1. BH$_3$ on the (110) surface of molybdenum: detailed balance with unit sticking on optB88-vdW//rev-vdW-DF2 (remark: the same calculation in rev-vdW-DF2 missed its lab check on binding energies) log10 of the desorption rate constant in s⁻¹ at 200 °C -12.8, log10 of the desorption rate constant in s⁻¹ at 300 °C -7.6, log10 of the desorption rate constant in s⁻¹ at 400 °C -4.0
2. hydrogen interstitial defect in a-Ga-Zn-O, Ga/Zn = 5/1, structure 7, 174 atoms per cell: DD-PBE0 (remark: a learned potential made the glass; the activation energy is too high, to judge by measurements) percolation barrier for migration, referenced to the deepest site, charge +1 1.24 eV
3. monoclinic (P21/c) HfO2 with Sc on 12.5% of the cation sites and F on 6.25% of the anion sites, stress-free, one quasi-random Hf28Sc4O60F4 cell: r2SCAN+rVV10 (remark: not checked against measurements) E − E_Pca2_1 -43.3 meV per formula unit
4. SiHI on the (111) surface of copper: r2SCAN+rVV10//rev-vdW-DF2 (remark: the same calculation in rev-vdW-DF2 missed its lab check) E$_{form}$ (ref. SiH$_4$(g), HI(g), H$_2$(g)) -1.63 eV
5. Ge (P6$_3$/mmc, hexagonal), substitutional antimony atom occupying the germanium site at the (0001) stacking fault of type I3 (T2), charge state +1, relative to its bulk site: HSE06 on r2SCAN geometries (VASP) (remark: not checked against measurements) relative energy of the site with local hexagonal stacking at a distance of 1.2 Å from the middle of the fault 0.007 eV, site energy at 2.1 Å from the fault center (cubic stacking) 0.030 eV
6. InGaZnO$_4$ (amorphous, low density, 5.24 g/cm³), In atom (bonded to 6 O; 3.54 Å from the defect) at an O vacancy (charge +2; the missing O was bonded to 1 In, 1 Ga and 1 Zn; nearest metals In at 2.2 Å, Zn at 2.2 Å, Ga at 2.8 Å, Zn at 3.1 Å and In at 3.5 Å): DFT (r2SCAN) (remark: not checked against measurements; a learned potential made the glass; includes a lasting rearrangement of the glass; without the cell's charged background, about 0.2 eV higher per unit of positive charge; with the core hole its sign may differ) In 1s binding energy shift in the initial-state approximation, relative to the In mean in the pristine film -0.09 eV, initial-state ΔBE(In 1s) vs. the same atom without the defect 0.14 eV
7. atomic O on the Si-terminated tetragonal WSi2(112) surface, O at its most stable site, 1.2 atoms/nm²: rev-vdW-DF2 (remark: this method missed its lab check on pure metals) O adsorption energy E$_{ads}$ referenced to gas-phase H$_2$O minus H$_2$ (negative values are exothermic) -1.02 eV
8. amorphous Cu$_{50}$Ta$_{50}$ with one Cu atom replaced by Ag, mean of the per-site values: PBEsol on r2SCAN geometries (remark: not checked against measurements; a learned potential made the glass; only 2 sites gave a value) substitutional formation energy referenced to bulk Ag and bulk Cu 0.79 eV